bare tetragonal SrTiO3(001), TiO2-ended, ordered monolayer of the phosphonic acid C4H11O3P (R-PO(OH)2 → RPO3H* + H*, R = butyl, H* on a surface anion), 3.3 molecules/nm², 1 per cell by rev-vdW-DF2 (remark: not checked against measurements) => SAM formation energy per molecule vs the unfunctionalized surface and gas-phase precursor (negative if exothermic) -3.38 eV, SAM formation energy per area vs the unfunctionalized surface and gas-phase precursor (favorable when negative) -11.2 eV/nm²
clean α-Al2O3(1-102) surface, ordered monolayer of the sulfonic acid C6H6O3S (R-SO3H → RSO3* + H*, R = phenyl, H* on a surface anion), 4.11 molecules/nm², 2 per cell by BEEF-vdW on rev-vdW-DF2 geometries (remark: not checked against measurements) => SAM formation energy per molecule vs the unfunctionalized surface and gas-phase precursor (negative if exothermic) -3.10 eV
bare anatase TiO2(101), ordered monolayer of the phosphonic acid C12H24F3O3P (R-PO(OH)2 → RPO3H* + H*, R = 12,12,12-trifluorododecyl, H* on a surface anion), 3.88 molecules per nm², 3 per cell by BEEF-vdW on rev-vdW-DF2 geometries (remark: not checked against measurements; protons moved, so the layer isn't quite the equation's product) => SAM formation energy per molecule vs the unfunctionalized surface and gas-phase precursor (negative if exothermic) -2.35 eV
bare GaN(10-10), ordered monolayer of the phosphonic acid C11H26NO3P (R-PO(OH)2 → RPO3H* + H*, R = 11-aminoundecyl, H* on a surface anion), 2.43 molecules per nm², 2 per cell by r2SCAN+rVV10 on rev-vdW-DF2 geometries (remark: not checked against measurements; protons moved, so the layer isn't quite the equation's product) => SAM formation energy per molecule vs the unfunctionalized surface and gas-phase precursor (negative if exothermic) -6.35 eV
pristine (110) facet of W, ordered monolayer of the phosphonic acid C11H23O3P (R-PO(OH)2 → RPO3H* + ½ H2, R = undec-10-enyl), 4.04 molecules/nm², 2 per cell by optB88-vdW on rev-vdW-DF2 geometries (remark: not checked against measurements) => SAM formation energy per molecule vs the unfunctionalized surface and gas-phase precursor (negative if exothermic) -3.96 eV
pristine (111) facet of Rh, ordered monolayer of the phosphonic acid C6H6F9O3P (R-PO(OH)2 → RPO3H* + ½ H2, R = 1H,1H,2H,2H-perfluorohexyl), 2.3 molecules/nm², 1 per cell by BEEF-vdW on rev-vdW-DF2 geometries (remark: not checked against measurements) => SAM formation energy per molecule vs the unfunctionalized surface and gas-phase precursor (negative if exothermic) -1.10 eV, work function Φ of the uncoated substrate 5.36 eV
pristine (0001) facet of Co, ordered monolayer of the phosphonic acid C11H26NO3P (R-PO(OH)2 → RPO3H* + ½ H2, R = 11-aminoundecyl), 3.17 molecules/nm², 1 per cell by r2SCAN+rVV10 on rev-vdW-DF2 geometries (remark: not checked against measurements) => SAM formation energy per molecule vs the unfunctionalized surface and gas-phase precursor (negative if exothermic) -2.76 eV, work function Φ of the uncoated substrate 5.11 eV
clean NiAl(110) surface, ordered monolayer of the phosphonic acid C8H19O3P (R-PO(OH)2 → RPO3H* + ½ H2, R = octyl), 3.46 molecules/nm², 2 per cell by optB88-vdW on rev-vdW-DF2 geometries (remark: not checked against measurements) => SAM formation energy per molecule vs the unfunctionalized surface and gas-phase precursor (negative if exothermic) -3.26 eV
clean RuO2(110) surface, ordered monolayer of C6H6O (R-OH → RO* + H*, R = phenyl, H* on a surface anion), 5.1 molecules/nm², 2 per cell by BEEF-vdW on rev-vdW-DF2 geometries (remark: not checked against measurements; r2SCAN+rVV10's magnetism here may be an artefact; without spin, though the layer may be magnetic) => SAM formation energy per molecule vs the unfunctionalized surface and gas-phase precursor (negative if exothermic) -1.16 eV
bare Ag(111), ordered monolayer of the phosphonic acid C6H6F9O3P (R-PO(OH)2 → RPO3H* + ½ H2, R = 1H,1H,2H,2H-perfluorohexyl), 2.32 molecules per nm², 1 per cell by r2SCAN+rVV10 on rev-vdW-DF2 geometries (remark: not checked against measurements) => SAM formation energy per molecule vs the unfunctionalized surface and gas-phase precursor (negative if exothermic) -1.79 eV, work function Φ of the uncoated substrate 4.53 eV
clean RuAl(110) surface, ordered monolayer of the thiol C6H6S (R-SH → RS* + ½ H2, R = phenyl), 3.99 molecules/nm², 2 per cell by BEEF-vdW on rev-vdW-DF2 geometries (remark: not checked against measurements; r2SCAN+rVV10's magnetism here may be an artefact; a ring has leant over, and binds through its carbons) => SAM formation energy per molecule vs the unfunctionalized surface and gas-phase precursor (negative if exothermic) -1.64 eV
pristine (110) surface of rutile SnO2, ordered monolayer of the thiol C11H24S (R-SH → RS* + H*, R = undecyl, H* on a surface anion), 3.11 molecules/nm², 2 per cell by BEEF-vdW on rev-vdW-DF2 geometries (remark: not checked against measurements; sensitive to the slab's thickness) => SAM formation energy per molecule vs the unfunctionalized surface and gas-phase precursor (negative if exothermic) -2.02 eV
uncovered β-Ga2O3 (010) surface, ordered monolayer of the amine C4H11N (R-NH2 → RNH2*, R = butyl), 2.91 molecules/nm², 2 per cell by rev-vdW-DF2 (remark: not checked against measurements; the uncoated surface has a lower, rebuilt form; includes a rearrangement of the surface) => SAM formation energy per molecule vs the unfunctionalized surface and gas-phase precursor (negative if exothermic) -2.03 eV, SAM formation energy per area vs the unfunctionalized surface and gas-phase precursor (favorable when negative) -5.9 eV/nm²
pristine (110) facet of Nb, ordered monolayer of the phosphonic acid C18H39O3P (R-PO(OH)2 → RPO3H* + ½ H2, R = octadecyl), 5.21 molecules/nm², 2 per cell by BEEF-vdW on rev-vdW-DF2 geometries (remark: not checked against measurements) => SAM formation energy per molecule vs the unfunctionalized surface and gas-phase precursor (negative if exothermic) -3.58 eV, work function Φ of the uncoated substrate 4.68 eV
bare (001)-oriented monoclinic WO3 surface, ordered monolayer of the phosphonic acid C11H23O3P (R-PO(OH)2 → RPO3H* + H*, R = undec-10-enyl, H* on a surface anion), 3.69 molecules/nm², 2 per cell by rev-vdW-DF2 (remark: not checked against measurements; protons moved, so the layer isn't quite the equation's product) => SAM formation energy per molecule vs the unfunctionalized surface and gas-phase precursor (negative if exothermic) -2.69 eV, SAM formation energy per area vs the unfunctionalized surface and gas-phase precursor (favorable when negative) -9.9 eV/nm²
pristine (0001) facet of Ru, ordered monolayer of the carboxylic acid C7H5F9O2 (R-COOH → RCOO* + ½ H2, R = 1H,1H,2H,2H-perfluorohexyl), 2.27 molecules/nm², 1 per cell by rev-vdW-DF2 (remark: not checked against measurements) => SAM formation energy per molecule vs the unfunctionalized surface and gas-phase precursor (negative if exothermic) -1.68 eV, SAM formation energy per area vs the unfunctionalized surface and gas-phase precursor (favorable when negative) -3.8 eV/nm², work function Φ of the uncoated substrate 5.38 eV
bare WC(0001), ending in W, ordered monolayer of the thiol C18H38S (R-SH → RS* + ½ H2, R = octadecyl), 5.47 molecules/nm², 2 per cell by optB88-vdW on rev-vdW-DF2 geometries (remark: not checked against measurements) => SAM formation energy per molecule vs the unfunctionalized surface and gas-phase precursor (negative if exothermic) -4.21 eV